Simulation summary

## orthorhombic SiSnZr3 (space group Cmmm, #65)
DFT-PBEsol results
near-Fermi-level density of states (DOS, window half-width ≈ 0.4 eV): 0.736 states/eV per atom

## CsSnSb (space group C2/m), neutral Sn vacancy, 36-atom cell
HSEsol results
near-Fermi-level density of states (DOS, window half-width ≈ 0.4 eV): 0.230 states/eV per atom

## inverse perovskite Ca3NTl
optB88-vdW results
near-Fermi-level density of states (DOS, window half-width ≈ 0.4 eV): 0.699 states/eV per atom

## Ca2Au2AsSb (space group P3m1), neutral Au-on-As antisite, 24-atom cell
DFT (r2SCAN) results
near-Fermi-level density of states (DOS, window half-width ≈ 0.4 eV): 0.159 states/eV per atom